Q: What does DFT-PBEsol give for hexagonal LaSnZn [P6_3/mmc]?
A: The atomic volume is 25 Å³/atom.

Task: estimate the r²SCAN+rVV10 result for cubic LaPd3S4 [Pm-3n].
Answer: atomic volume 19 Å³/atom